Simulation summary

Formula	System	Method	Remark	Mean initial-state O 1s binding-energy shift (relative to the same atoms without the defect) [eV]
InGaZnO4 (amorphous, quench rate = 270 K/ps)	13 O atoms (those within 4 Å of the defect) at an O vacancy (charge 0; the missing O was bonded to 2 In, 1 Ga and 1 Zn; nearest metals Zn at 1.8 Å, In at 1.9 Å, In at 2.7 Å, Ga at 3.3 Å and Ga at 3.5 Å)	DFT-r2SCAN	not checked against measurements; a learned potential made the glass; includes a lasting rearrangement of the glass	-0.18